Simulation summary

At the GAM level, Na$_{2}$PtS$_{2}$ (Immm) shows a formation energy of -0.7 eV/atom. At the PBEsol level, Zn$_{4}$In$_{4}$GaGe$_{3}$ (P1) shows a formation energy of 0.1 eV/atom. At the PET-OMat-S (machine-learned potential) level, NbMo$_{2}$ (I4/mmm) shows a formation energy of -0.1 eV/atom. According to MACE-MPA-0 (machine-learned potential), a sheet of Pd5SnSe2 (I4/mmm) (1 layer) (remark: doubtful: it includes the strain energy of another functional's geometry) has a formation energy of -0.4 eV/atom. At the vdW-DF3-opt1 level, Ti$_{12}$Al$_{2}$SnPb (P3m1) (remark: doubtful: it includes the strain energy of another functional's geometry) shows a formation energy of -0.2 eV/atom. According to LDA, Cd$_{3}$Zn$_{2}$S$_{2}$Te$_{3}$ (Imm2) (remark: doubtful: it includes the strain energy of another functional's geometry) has a formation energy of -0.5 eV/atom. According to r2SCAN, Br6 Li2 U1 (#12) (remark: doubtful: it includes the strain energy of another functional's geometry) has a formation energy of -1.8 eV/atom. At the vdW-DF-C09 level, Ca$_{4}$PtAu (P4/mmm) shows a formation energy of -0.6 eV/atom. At the r2SCAN level, Ca$_{3}$LaInSnGe$_{4}$ (Pm) shows a formation energy of -0.7 eV/atom. According to MACE-MPA-0 (machine-learned potential), Y6C2PS3 (C2/m) has a formation energy of -1.5 eV/atom. At the N12 level, WMo$_{4}$S$_{4}$Se$_{6}$ (Cm) (remark: doubtful: it includes the strain energy of another functional's geometry) shows a formation energy of -0.8 eV/atom. According to PET-OMat-S (machine-learned potential), TiPt2Ga (P63/mmc) has a formation energy of -0.8 eV/atom. According to r2SCAN, GaB$_{2}$As$_{2}$Sb (Imm2) has a formation energy of 0.1 eV/atom. According to PET-OMat-S (machine-learned potential), Zr$_{4}$SnC$_{2}$Sb (P-6m2) has a formation energy of -0.8 eV/atom. According to PBEsol, Co2Ni3Si10 (Immm) has a formation energy of -0.5 eV/atom. According to PET-MAD-S 1.6 (machine-learned potential), Sn$_{5}$HgSe$_{6}$ (C2/m) has a formation energy of -0.4 eV/atom. At the r2SCAN+rVV10 level, Rb$_{2}$K$_{2}$Mg$_{4}$BiSb$_{3}$ (I4mm) (remark: doubtful: it includes the strain energy of another functional's geometry) shows a formation energy of -0.7 eV/atom. At the TM level, Mn$_{3}$CrAl$_{4}$B$_{4}$ (Cm) (remark: doubtful: it includes the strain energy of another functional's geometry) shows a formation energy of -0.4 eV/atom. According to LAK, Sr$_{5}$Ta$_{3}$SbO$_{15}$ (P3m1) (remark: doubtful: it includes the strain energy of another functional's geometry) has a formation energy of -3.1 eV/atom. At the SevenNet-l3i5 (machine-learned potential) level, MnCoZn$_{2}$ (I4/mmm) (remark: doubtful: it relaxed to a cell whose proportions differ from the given one's by over 8%) shows a formation energy of -0.1 eV/atom. At the SCAN+rVV10 level, HfV$_{2}$O$_{7}$ (Pa-3) (remark: doubtful: it includes the strain energy of another functional's geometry) shows a formation energy of -3.0 eV/atom. At the HSE06 level, RhAg$_{8}$ (I4/mmm) (remark: doubtful: it includes the strain energy of another functional's geometry) shows a formation energy of 0.1 eV/atom. At the PET-MAD-S 1.6 (machine-learned potential) level, LaAg$_{5}$F$_{8}$ (I-4m2) shows a formation energy of -2.1 eV/atom. At the revTPSS level, ordered Hf$_{0.75}$Zr$_{0.25}$O$_{2}$ (I-42m) (remark: doubtful: it includes the strain energy of another functional's geometry) shows a formation energy of -3.5 eV/atom. According to LDA, MgTe (R-3m) has a formation energy of -0.8 eV/atom. Measurements on MgTe (wurtzite, P63mc) find a formation enthalpy of -209.2 kJ/mol, or -1.084 eV/atom (298 K). According to mBEEF, Fe$_{7}$Co$_{5}$Pd$_{2}$ (P4/mmm) (remark: doubtful: it includes the strain energy of another functional's geometry) has a formation energy of -0.2 eV/atom. According to r2SCAN+SOC, SrCuZnGe$_{2}$ (P4/nmm) has a formation energy of -0.4 eV/atom. According to PBEsol+D3(BJ), Sr3SiO5 (P4/ncc) (remark: doubtful: it includes the strain energy of another functional's geometry) has a formation energy of -3.2 eV/atom. According to r2SCAN, Ir$_{3}$RhSn$_{2}$ (Pmn2$_{1}$) has a formation energy of -0.1 eV/atom. At the PET-OMat-S (machine-learned potential) level, LaY$_{6}$LuSi$_{8}$ (Cm) shows a formation energy of -0.8 eV/atom. At the r2SCAN level, Ba$_{2}$MgGe$_{2}$O$_{7}$ (P-42$_{1}$m) shows a formation energy of -2.6 eV/atom. According to r2SCAN, YCu$_{2}$As$_{2}$ (P-3m1) has a formation energy of -0.7 eV/atom.